K₃Na₂AlGe₂S₈ (P1) by hybrid DFT (HSE06) => computed Eg 3.68 eV
Re₂IrAl₂ (I4/mmm) by DFT-PBEsol => computed Eg 0.00 eV
RbRuOF5 (P1) by optB86b-vdW => computed Eg 0.30 eV
BaAu₂SnTe₄ (C222₁) by hybrid DFT (HSE06) => computed Eg 0.98 eV
CuHg2GaTe4 (I-4) by hybrid DFT (HSE06) => computed Eg 0.61 eV
BaZrTe3 (Pnma) by hybrid DFT (HSE06) => computed Eg 0.60 eV
AlSiCN (P3m1) by hybrid DFT (HSE06) => computed Eg 4.12 eV
LiSm3SiSe3S4 (P63) by hybrid DFT (HSE06) (remark: 4f levels left out) => computed Eg 2.36 eV
MgAs₂ (I4₁22) by hybrid DFT (HSE06) => computed Eg 1.49 eV
ZnSc₈Ti₉N₁₈ (P4/mmm) by DFT (r2SCAN) => computed Eg 0.00 eV
Na₂CuAsSe₂S₂ (C2) by hybrid DFT (HSE06) => computed Eg 2.02 eV
AuScS₂ (Pnma) by r²SCANh => computed Eg 2.32 eV
NiZnAl₂ (Fm-3m) by DFT (r2SCAN) => computed Eg 0.00 eV
SnOF₂ (C2/c) by hybrid DFT (HSE06) => computed Eg 3.65 eV
LiLa₃Y₃Al₃Se₁₄ (P1) by evGW0 => computed Eg 2.90 eV
CuAl3As2Te2 (P-4m2) by hybrid DFT (HSE06) => computed Eg 1.58 eV
In₂GaAlSiTe₄ (P1) by hybrid DFT (HSE06) => computed Eg 1.92 eV
Ti₂Ta₂O₉ (I4₁/amd) by hybrid DFT (HSE06) => computed Eg 3.34 eV
Sr₁₀(AsO₄)₆(O₂) (P-3) by hybrid DFT (HSE06) => computed Eg 4.28 eV
HgBeSe2 (I-42d) by hybrid DFT (HSE06) => computed Eg 1.89 eV
B₂AsP (P-4m2) by hybrid DFT (HSE06) => computed Eg 1.79 eV
lithiowodginite (LiTa₃O₈) by hybrid DFT (HSE06) => computed Eg 4.98 eV
Si₄TeS₂ (Pmn2₁) by r²SCAN+rVV10 => computed Eg 0.47 eV
LuAlO₃ (P6₃/mmc) by hybrid DFT (HSE06) => computed Eg 5.27 eV